First-principles data

r2SCAN+rVV10 predicts that one Co atom adsorbed on 6% biaxially tensile-strained free-standing pristine monolayer h-BN (landing site, 72 atoms in the sheet supercell) has a highest filled level relative to the vacuum (on the atom's side) of -3.95 eV and a lowest empty level relative to the vacuum (on the atom's side) of -2.19 eV.
HSE06+rVV10 on r2SCAN+rVV10 geometries gives Bi adatom on free-standing 1L 1H-WS2 with one V_W point defect (landing site, 80 atoms in the sheet supercell) a highest filled level relative to the vacuum (on the atom's side) of -5.25 eV and a lowest empty level relative to the vacuum (on the atom's side) of -4.31 eV.
r2SCAN+rVV10 predicts that one Al atom on free-standing monolayer 1H-WSe2 with one W vacancy (where it lands from above, in a periodic sheet of 80 atoms) has a highest filled level relative to the vacuum (on the atom's side) of -5.20 eV and a lowest empty level relative to the vacuum (on the atom's side) of -4.65 eV.
HSE06+rVV10 on r2SCAN+rVV10 geometries gives one Mg atom on free-standing pristine monolayer GaS (where it lands, in a periodic sheet of 64 atoms) a highest filled level relative to the vacuum (on the atom's side) of -4.96 eV and a lowest empty level relative to the vacuum (on the atom's side) of -3.62 eV.
HSE06+rVV10 on r2SCAN+rVV10 geometries gives a single Ti adatom on suspended single-layer 1H-MoS2 containing one S vacancy in its upper face, at 6% biaxial tension (relaxed adsorption geometry, approach from above, periodic sheet of 80 atoms) a highest filled level relative to the vacuum (on the atom's side) of -5.88 eV and a lowest empty level relative to the vacuum (on the atom's side) of -5.15 eV.
r2SCAN+rVV10 predicts that one Ga atom on a defect-free, freestanding hexagonal SiO2 bilayer (landing site, 84 atoms in the sheet supercell) has a highest filled level relative to the vacuum (on the atom's side) of -3.27 eV and a lowest empty level relative to the vacuum (on the atom's side) of -2.44 eV.
HSE06+rVV10 on r2SCAN+rVV10 geometries predicts that one Cr atom on suspended single-layer 1H-MoS2 with a pair of neighbouring V_S in the upper face (relaxed adsorption geometry, approach from above, periodic sheet of 79 atoms) has a highest filled level relative to the vacuum (on the atom's side) of -5.77 eV and a lowest empty level relative to the vacuum (on the atom's side) of -4.61 eV.
r2SCAN+rVV10 predicts that one Pt atom on free-standing monolayer 1H-MoS2 with two neighbouring S vacancies in the upper face (where it lands from above, in a periodic sheet of 79 atoms) has a highest filled level relative to the vacuum (on the atom's side) of -5.84 eV and a lowest empty level relative to the vacuum (on the atom's side) of -4.78 eV.
HSE06+rVV10 on r2SCAN+rVV10 geometries gives Zn adatom on a free-standing 1T-ZrS2 monolayer with a nearest-neighbour S divacancy across the layer, one vacancy in the top and one in the bottom face (landing site, 46 atoms in the sheet supercell) a highest filled level relative to the vacuum (on the atom's side) of -5.14 eV and a lowest empty level relative to the vacuum (on the atom's side) of -4.80 eV.
HSE06+rVV10 on r2SCAN+rVV10 geometries gives one V atom on free-standing pristine monolayer GaSe (where it lands, in a periodic sheet of 64 atoms) a highest filled level relative to the vacuum (on the atom's side) of -3.74 eV and a lowest empty level relative to the vacuum (on the atom's side) of -3.28 eV.
r2SCAN+rVV10 gives single platinum adatom on suspended monolayer GaSe without defects (landing site, 64 atoms in the sheet supercell) a highest filled level relative to the vacuum (on the atom's side) of -5.76 eV and a lowest empty level relative to the vacuum (on the atom's side) of -3.88 eV.
r2SCAN+rVV10 predicts that single Cd atom on freestanding 1T-PtSe2 monolayer with one Se vacancy in the top Se layer (relaxed adsorption geometry, approach from above, periodic sheet of 47 atoms) has a highest filled level relative to the vacuum (on the atom's side) of -5.09 eV and a lowest empty level relative to the vacuum (on the atom's side) of -4.52 eV.
HSE06+rVV10 on r2SCAN+rVV10 geometries predicts that Cs adatom on a free-standing h-BN monolayer with a 21.8° 5-7 grain boundary with B-B bonds (relaxed adsorption geometry, approach from above, periodic sheet of 96 atoms) (remark: the cell has a second, opposite boundary) has a highest filled level relative to the vacuum (on the atom's side) of -2.00 eV and a lowest empty level relative to the vacuum (on the atom's side) of -1.30 eV.
HSE06+rVV10 on r2SCAN+rVV10 geometries predicts that Zn adatom on a free-standing 1T-PtSe2 monolayer with a nearest-neighbour Se divacancy across the layer, one vacancy in the top and one in the bottom face (landing site, 46 atoms in the sheet supercell) has a highest filled level relative to the vacuum (on the atom's side) of -5.48 eV and a lowest empty level relative to the vacuum (on the atom's side) of -4.81 eV.
r2SCAN+rVV10 predicts that single Ga atom on freestanding pristine monolayer 1T-ZrS2 (landing site, 48 atoms in the sheet supercell) (remark: the spin state depends on the k-mesh) has a highest filled level relative to the vacuum (on the atom's side) of -5.06 eV and a lowest empty level relative to the vacuum (on the atom's side) of -4.99 eV.
r2SCAN+rVV10 gives single Sn atom on free-standing monolayer 1H-MoS2 with one S of the top layer substituted by O (relaxed adsorption geometry, approach from above, periodic sheet of 81 atoms) a highest filled level relative to the vacuum (on the atom's side) of -4.49 eV and a lowest empty level relative to the vacuum (on the atom's side) of -4.32 eV.